Within HSE06 on r2SCAN geometries, an O atom (bonded to 2 In and 2 Zn; 3.21 Å from the defect) at interstitial H (charge +1; as a hydroxyl; nearest metals Zn at 2.6 Å, In at 2.7 Å, In at 2.7 Å, In at 2.9 Å and Zn at 2.9 Å) in amorphous In-Ga-Zn oxide (In:Ga:Zn = 5:1:6) (remark: such values missed their lab check; a learned potential made the glass) is found to have a quadrupole coupling C_Q of ¹⁷O of -3.02 MHz. the gas-phase reaction MoCl4(thf)2 + H2 → MoHCl3(thf)2 + HCl (thf: tetrahydrofuran) was studied in ωB97M(2)//PBE0-D3(BJ) (remark: not checked against measurements; oxidative addition wasn't searched), where its activation enthalpy at 298 K (one step, from separated reactants) equals 139.4 kJ/mol. BCl3 on θ-TaN(0001) capped by one full layer of NH standing in for the next N layer (adsorbed as the whole molecule, 1.12 per square nanometre) was studied in r2SCAN+rVV10 (remark: not checked against measurements; an idealized termination; a bond of the surface opens), where its adsorption energy (negative if bound) equals -0.95 eV. a freestanding Hf0.5Zr0.5O2 membrane with (110) faces and 7 cation layers, derived from the polar oIII polymorph (Pca2_1) (polarization along the c axis, alternating Hf/Zr layers, bare surfaces) was studied in r2SCAN+rVV10 (remark: not checked against measurements), where its mean bond length of O bound to 2 cations (at the face with the higher vacuum level) equals 2.00 Å, its mean Bader charge of O bound to 2 cations (at the face with the higher vacuum level) equals -1.27 e, its mean bond length of O bound to 3 cations (at the face with the higher vacuum level) equals 2.17 Å and its mean Bader charge of O bound to 3 cations (at the face with the higher vacuum level) equals -1.32 e. Within transition-state theory on HSE06-D3(BJ)//r2SCAN+rVV10, the reaction Ru(tmm)(CO)3 → Ru(tmm)(CO)2* + CO (Ru(tmm)(CO)3 = tricarbonyl(trimethylenemethane)ruthenium) at a full inhibitor layer of (dimethylamino)trimethylsilane (bound by SiMe3(NMe2) + H* → SiC3H9* + C2H7N; 2.5 per nm²), less one molecule per cell, on amorphous HfO2 with 6.7 OH/nm² (at a gas pressure of 10 Pa, in a 1.19 nm² simulation cell) (remark: not checked against measurements; an unconfirmed saddle; one patch of a glass that a learned potential made; the top may be a constrained point on the way into the layer; with estimated vibrations) is found to have a log10 of the net rate per site in s⁻¹, ignoring competing reactions (150 °C) of -14.0, a log10 of the net rate per site in s⁻¹, ignoring competing reactions (250 °C) of -11.4 and a log10 of the net rate per site in s⁻¹, ignoring competing reactions (350 °C) of -9.6. The reaction P=O + HF → P(F)-OH of one molecule with one P=O bond in phosphosilicate glass (P/Si molar ratio 0.125, simulated as Si32P4O74) (at one 1.45 Å bond picked as typical, with the attacked P bonded to O at 1.45, O at 1.55, O at 1.55 and O at 1.59 Å, and the double bond's O to 1 P, before the molecule comes) was studied in r2SCAN+rVV10 (remark: the glass is a bond-switching model), where its Bader charge of the attacked P equals 3.78 e and its Bader charge of the double bond's O equals -1.48 e. N–O bond scission of NO* to N* + O* over the Al/Sc termination of Al3Sc(111) was studied in harmonic transition-state theory on rev-vdW-DF2 (remark: this method missed its lab check on barriers), where its log10 of the forward rate constant in s⁻¹ (200 °C) equals 11.1, its log10 of the forward rate constant in s⁻¹ (300 °C) equals 11.5, its log10 of the forward rate constant in s⁻¹ (400 °C) equals 11.8 and its log10 of the backward rate constant in s⁻¹ (300 °C, per site at unit coverages) equals -19.3. An N atom (bonded to 2 C and Si) of intact adsorbed trimethyl(pyrrolidino)silane on Ru(0001) with a quarter monolayer of atomic oxygen adsorbed at hcp hollows in a (2×2) arrangement (adsorbed at a surface density of 0.99 × 10¹⁴ per cm²) was studied in r2SCAN+rVV10, where its shortest bond length N-C equals 1.41 Å, its longest bond length N-C equals 1.48 Å, its bond length N-Si equals 1.75 Å and its height above the adsorbate-free surface's top heavy atom equals 2.5 Å.